Crystal; Symmetry; Method; Result
TiCo2Ni; P4/mmm; DFT-r2SCAN; "C11 297 GPa; C12 177 GPa; C13 140 GPa; C33 240 GPa; C44 144 GPa; C66 118 GPa"
MgGaAlTe3Se; P1; r²SCAN+rVV10; "C24 2.9 GPa; C25 0.5 GPa; C26 1.6 GPa; C34 2.6 GPa; C35 -2.8 GPa; C36 0.1 GPa"
Sc6SbTe2; Pnma; DFT-r2SCAN; "C11 122 GPa; C12 55.1 GPa; C13 44.0 GPa; C22 108 GPa; C23 47.5 GPa; C33 138 GPa"
Sr3Cu4Si4; Immm; DFT-r2SCAN; "C11 143 GPa; C12 43.8 GPa; C13 46.0 GPa; C22 106 GPa; C23 50.2 GPa; C33 141 GPa"
La2ZnGa10; I4/mmm; DFT-r2SCAN; "C11 88.3 GPa; C12 80.5 GPa; C13 43.7 GPa; C33 146 GPa; C44 55.2 GPa; C66 27.7 GPa"
Ge2O3; R-3; r²SCAN+rVV10; "C11 238 GPa; C12 74.0 GPa; C13 11.1 GPa; C33 31.0 GPa; C44 9.5 GPa; C14 1.3 GPa"
YCo2Al9; P6/mmm; DFT-r2SCAN; "C11 170 GPa; C12 84.9 GPa; C13 57.1 GPa; C33 168 GPa; C44 71.5 GPa"
sodalite-type Sr4Al6O12Se; -; DFT-r2SCAN; "C11 122 GPa; C12 71.2 GPa; C44 42.8 GPa"
MnSn(PO4)2; P21/m; r²SCAN+U; C46 3.1 GPa
CuMg2GaSe4; I-42m; DFT-r2SCAN; "C11 74.3 GPa; C12 48.7 GPa; C13 48.3 GPa; C33 79.2 GPa; C44 28.9 GPa; C66 34.0 GPa"
AgAlSi3O8; P-1; DFT-r2SCAN; "C11 181 GPa; C12 57.9 GPa; C13 37.9 GPa; C22 160 GPa; C23 64.9 GPa; C33 102 GPa"
Ni9Cu2Ga; P4/mmm; DFT-r2SCAN; "C11 265 GPa; C12 174 GPa; C13 174 GPa; C33 265 GPa; C44 125 GPa; C66 128 GPa"